A titanium-on-silicon substitution next to a magnesium-on-silicon substitution in beta-silicon nitride (No. 176) (total spin moment of 1 μB in the -1 charge state and 0 μB in the -2 charge state) was studied in HSE06 (remark: from an extrapolated curve; such values missed their lab check), where its relaxation energy (charge -1, from the geometry of charge -2) equals 0.77 eV and its Huang Rhys factor (charge -1, from the geometry of charge -2) equals 10.
Within HISS, a zinc vacancy next to a nitrogen-on-oxygen substitution in zinc(II) oxide (spin-polarized, total moment 2 μB at charge state +1 and 1 μB at charge state 0, not the lowest-energy structure but a metastable one at charge state +1) (remark: one charge is never the lowest (negative U); from an extrapolated curve; such values missed their lab check) is found to have a relaxation energy (charge 0, from the geometry of charge +1) of 1.69 eV and a Huang Rhys factor (charge 0, from the geometry of charge +1) of 44.
Within r2SCAN, Al on Ga's site next to interstitial F in InGaZnO4 (P2/m) (with its cations ordered, net spin 1 μB at charge 0 and 0 μB at charge -1) (remark: from an extrapolated curve; such values missed their lab check) is found to have a relaxation energy (charge 0, from the geometry of charge -1) of 0.42 eV and a Huang Rhys factor (charge 0, from the geometry of charge -1) of 10.
A carbon vacancy next to a fluorine-on-carbon substitution in 4H-silicon carbide (kk configuration on C sites, total magnetic moment 1 μ_B for q = 0 and 0 μ_B for q = -1) was studied in DD-r2SCAN (remark: such values missed their lab check), where its relaxation energy (charge 0, from the geometry of charge -1) equals 0.71 eV and its relaxation energy (charge -1, from the geometry of charge 0) equals 0.63 eV.
A barium-on-zirconium substitution in monoclinic zirconium oxide (No. 14) (total spin moment of 0 μB in the 0 charge state and 1 μB in the -1 charge state) was studied in r2SCAN (remark: one charge is never the lowest (negative U); from an extrapolated curve; such values missed their lab check), where its relaxation energy (charge 0, from the geometry of charge -1) equals 2.13 eV, its Huang Rhys factor (charge 0, from the geometry of charge -1) equals 47, its relaxation energy (charge -1, from the geometry of charge 0) equals 3.59 eV and its Huang Rhys factor (charge -1, from the geometry of charge 0) equals 120.
Within r2SCAN, Cu on Ga's site in zinc-blende GaAs (F-43m) (net spin 1 μB at charge -1 and 0 μB at charge -2) (remark: such values missed their lab check) is found to have a relaxation energy (charge -1, from the geometry of charge -2) of 0.07 eV, a Huang Rhys factor (charge -1, from the geometry of charge -2) of 4.3, an effective phonon energy (charge -1, along the -1/-2 configuration coordinate) of 14 meV, a relaxation energy (charge -2, from the geometry of charge -1) of 0.07 eV, a Huang Rhys factor (charge -2, from the geometry of charge -1) of 4.4 and an effective phonon energy (charge -2, along the -1/-2 configuration coordinate) of 15 meV.
Within HISS, a nitrogen-on-oxygen substitution in rutile germanium oxide (total spin moment of 1 μB in the 0 charge state and 0 μB in the -1 charge state) (remark: such values missed their lab check) is found to have a relaxation energy (charge 0, from the geometry of charge -1) of 1.29 eV, a Huang Rhys factor (charge 0, from the geometry of charge -1) of 23, an effective phonon energy (charge 0, along the 0/-1 configuration coordinate) of 49 meV, a relaxation energy (charge -1, from the geometry of charge 0) of 1.29 eV, a Huang Rhys factor (charge -1, from the geometry of charge 0) of 22 and an effective phonon energy (charge -1, along the 0/-1 configuration coordinate) of 52 meV.
Within HSE06, interstitial W in monoclinic HfO2 (P21/c) (net spin 0 μB at charge +6 and 1 μB at charge +5) (remark: an unsure charge correction; such values missed their lab check) is found to have a relaxation energy (charge +6, from the geometry of charge +5) of 0.92 eV, a Huang Rhys factor (charge +6, from the geometry of charge +5) of 23, an effective phonon energy (charge +6, along the +6/+5 configuration coordinate) of 32 meV, a relaxation energy (charge +5, from the geometry of charge +6) of 0.96 eV, a Huang Rhys factor (charge +5, from the geometry of charge +6) of 24 and an effective phonon energy (charge +5, along the +6/+5 configuration coordinate) of 33 meV.
A chlorine-on-sulfur substitution in 2H-tungsten disulphide (total spin moment of 0 μB in the +1 charge state and 1 μB in the 0 charge state) was studied in r2SCAN (remark: such values missed their lab check), where its relaxation energy (charge +1, from the geometry of charge 0) equals 0.26 eV, its Huang Rhys factor (charge +1, from the geometry of charge 0) equals 9.5, its effective phonon energy (charge +1, along the +1/0 configuration coordinate) equals 28 meV, its effective phonon energy (charge 0, along the +1/0 configuration coordinate) equals 14 meV and its emission width at 0 K (hole capture at charge 0) equals 0.21 eV.
The copper interstitial in α-aluminium oxide (No. 167) (total spin moment of 0 μB in the +1 charge state and 1 μB in the 0 charge state) was studied in r2SCAN (remark: one charge is never the lowest (negative U); from an extrapolated curve; such values missed their lab check), where its relaxation energy (charge 0, from the geometry of charge +1) equals 1.77 eV and its Huang Rhys factor (charge 0, from the geometry of charge +1) equals 57.
Within DD-r2SCAN, a tin-on-silicon substitution next to an aluminum-on-silicon substitution in α-quartz silicon dioxide (spin-polarized, total moment 2 μB at charge state +1 and 1 μB at charge state 0, not the lowest-energy structure but a metastable one at charge state 0) (remark: such values missed their lab check) is found to have a relaxation energy (charge +1, from the geometry of charge 0) of 1.51 eV, a Huang Rhys factor (charge +1, from the geometry of charge 0) of 44, an effective phonon energy (charge +1, along the +1/0 configuration coordinate) of 29 meV, a relaxation energy (charge 0, from the geometry of charge +1) of 1.81 eV, a Huang Rhys factor (charge 0, from the geometry of charge +1) of 44 and an effective phonon energy (charge 0, along the +1/0 configuration coordinate) of 35 meV.
A nitrogen-on-oxygen substitution in ordered Hf$_{0.5}$Zr$_{0.5}$O$_2$ (No. 7) (O site, CN = 2 Hf + 2 Zr, ⟨d⟩ = 2.19 Å, M = 0 μB (q = +7) and 1 μB (q = +6), metastable geometry for q = +6) was studied in r2SCAN (remark: it has rearranged away from the named sites; one charge is never the lowest (negative U); an unsure charge correction; a lower structure may be missing; from an extrapolated curve; such values missed their lab check), where its relaxation energy (charge +6, from the geometry of charge +7) equals 0.85 eV and its Huang Rhys factor (charge +6, from the geometry of charge +7) equals 21.
Within DD-r2SCAN, an arsenic-on-nitrogen substitution in aluminum nitride (total spin moment of 2 μB in the +2 charge state and 1 μB in the +1 charge state) (remark: the spin is unsure; such values missed their lab check) is found to have a relaxation energy (charge +2, from the geometry of charge +1) of 0.67 eV, a Huang Rhys factor (charge +2, from the geometry of charge +1) of 13, an effective phonon energy (charge +2, along the +2/+1 configuration coordinate) of 41 meV, a relaxation energy (charge +1, from the geometry of charge +2) of 0.75 eV, a Huang Rhys factor (charge +1, from the geometry of charge +2) of 14 and an effective phonon energy (charge +1, along the +2/+1 configuration coordinate) of 44 meV.
Ge on La's site in hexagonal La2O3 (P-3m1) (net spin 0 μB at charge -1 and 1 μB at charge -2) was studied in HISS (remark: one charge is never the lowest (negative U); from an extrapolated curve; such values missed their lab check), where its relaxation energy (charge -2, from the geometry of charge -1) equals 2.11 eV.
Within DD-r2SCAN, a titanium-on-zinc substitution in cubic zinc(II) sulfide (total spin moment of 1 μB in the +1 charge state and 2 μB in the 0 charge state) (remark: such values missed their lab check) is found to have a relaxation energy (charge +1, from the geometry of charge 0) of 0.41 eV, a Huang Rhys factor (charge +1, from the geometry of charge 0) of 12, an effective phonon energy (charge +1, along the +1/0 configuration coordinate) of 31 meV, a relaxation energy (charge 0, from the geometry of charge +1) of 0.40 eV, a Huang Rhys factor (charge 0, from the geometry of charge +1) of 12 and an effective phonon energy (charge 0, along the +1/0 configuration coordinate) of 31 meV.
Ag on In's site in bixbyite In2O3 (Ia-3) (on the In site with 6 O neighbours at a mean 2.19 Å, net spin 1 μB at charge +1 and 0 μB at charge 0, in a metastable form at charge +1) was studied in HISS (remark: such values missed their lab check), where its relaxation energy (charge +1, from the geometry of charge 0) equals 0.90 eV, its Huang Rhys factor (charge +1, from the geometry of charge 0) equals 28, its effective phonon energy (charge +1, along the +1/0 configuration coordinate) equals 28 meV, its relaxation energy (charge 0, from the geometry of charge +1) equals 1.06 eV, its Huang Rhys factor (charge 0, from the geometry of charge +1) equals 30 and its effective phonon energy (charge 0, along the +1/0 configuration coordinate) equals 32 meV.
A rhenium-on-magnesium substitution in magnesia (total spin moment of 1 μB in the +4 charge state and 2 μB in the +3 charge state) was studied in HSE06 (remark: an unsure charge correction; such values missed their lab check), where its relaxation energy (charge +4, from the geometry of charge +3) equals 1.09 eV, its Huang Rhys factor (charge +4, from the geometry of charge +3) equals 14, its effective phonon energy (charge +4, along the +4/+3 configuration coordinate) equals 76 meV, its relaxation energy (charge +3, from the geometry of charge +4) equals 1.14 eV, its Huang Rhys factor (charge +3, from the geometry of charge +4) equals 15 and its effective phonon energy (charge +3, along the +4/+3 configuration coordinate) equals 73 meV.
Within DD-r2SCAN, an iron-on-titanium substitution in anatase titania (total spin moment of 5 μB in the -1 charge state and 4 μB in the -2 charge state) (remark: from an extrapolated curve; such values missed their lab check) is found to have a relaxation energy (charge -2, from the geometry of charge -1) of 0.50 eV and a Huang Rhys factor (charge -2, from the geometry of charge -1) of 7.0.
A silicon vacancy next to a phosphorus-on-silicon substitution in zinc-blende Si$_{0.5}$Ge$_{0.5}$ (ordered alloy, total magnetic moment 0 μB for q = +1 and 1 μB for q = 0) was studied in HSE06 (remark: the same atoms are lower as another defect; the spin is unsure; such values missed their lab check), where its relaxation energy (charge +1, from the geometry of charge 0) equals 0.10 eV, its Huang Rhys factor (charge +1, from the geometry of charge 0) equals 8.4, its effective phonon energy (charge +1, along the +1/0 configuration coordinate) equals 12 meV, its relaxation energy (charge 0, from the geometry of charge +1) equals 0.11 eV, its Huang Rhys factor (charge 0, from the geometry of charge +1) equals 9.4 and its effective phonon energy (charge 0, along the +1/0 configuration coordinate) equals 12 meV.
The carbon interstitial next to a substitutional boron atom in silicon (total spin moment of 0 μB in the +1 charge state and 1 μB in the 0 charge state) was studied in HISS (remark: from an extrapolated curve; such values missed their lab check), where its relaxation energy (charge 0, from the geometry of charge +1) equals 1.89 eV.
Within r2SCAN, a gallium vacancy next to a zinc-on-gallium substitution in gallium(III) nitride (total spin moment of 3 μB in the -1 charge state and 2 μB in the -2 charge state) (remark: the spin is unsure; the pair isn't bound at some charges; such values missed their lab check) is found to have a relaxation energy (charge -1, from the geometry of charge -2) of 0.36 eV, a Huang Rhys factor (charge -1, from the geometry of charge -2) of 8.1, an effective phonon energy (charge -1, along the -1/-2 configuration coordinate) of 33 meV, a relaxation energy (charge -2, from the geometry of charge -1) of 0.38 eV, a Huang Rhys factor (charge -2, from the geometry of charge -1) of 8.0 and an effective phonon energy (charge -2, along the -1/-2 configuration coordinate) of 36 meV.
A bismuth-on-yttrium substitution in bixbyite yttrium(III) oxide (6-fold O-coordinated Y site, mean distance 2.28 Å, total magnetic moment 1 μB for q = -1 and 0 μB for q = -2, metastable configuration for q = -2) was studied in HSE06 (remark: one charge is never the lowest (negative U); such values missed their lab check), where its relaxation energy (charge -1, from the geometry of charge -2) equals 1.26 eV, its Huang Rhys factor (charge -1, from the geometry of charge -2) equals 76, its effective phonon energy (charge -1, along the -1/-2 configuration coordinate) equals 13 meV, its relaxation energy (charge -2, from the geometry of charge -1) equals 1.30 eV, its Huang Rhys factor (charge -2, from the geometry of charge -1) equals 69 and its effective phonon energy (charge -2, along the -1/-2 configuration coordinate) equals 15 meV.
An osmium-on-cadmium substitution in cadmium telluride (total spin moment of 0 μB in the +2 charge state and 1 μB in the +1 charge state) was studied in r2SCAN (remark: such values missed their lab check), where its relaxation energy (charge +2, from the geometry of charge +1) equals 0.22 eV, its Huang Rhys factor (charge +2, from the geometry of charge +1) equals 25, its effective phonon energy (charge +2, along the +2/+1 configuration coordinate) equals 8 meV, its relaxation energy (charge +1, from the geometry of charge +2) equals 0.22 eV, its Huang Rhys factor (charge +1, from the geometry of charge +2) equals 24 and its effective phonon energy (charge +1, along the +2/+1 configuration coordinate) equals 8 meV.
The hydrogen interstitial next to a zinc-on-gallium substitution in monoclinic gallia (at the Ga site with 4 O neighbors (average distance 1.84 Å), spin moment 1 μB in the +1 charge state and 0 μB in the 0 charge state) was studied in HISS (remark: such values missed their lab check), where its relaxation energy (charge +1, from the geometry of charge 0) equals 1.27 eV, its Huang Rhys factor (charge +1, from the geometry of charge 0) equals 34, its effective phonon energy (charge +1, along the +1/0 configuration coordinate) equals 32 meV, its relaxation energy (charge 0, from the geometry of charge +1) equals 1.50 eV, its Huang Rhys factor (charge 0, from the geometry of charge +1) equals 35 and its effective phonon energy (charge 0, along the +1/0 configuration coordinate) equals 38 meV.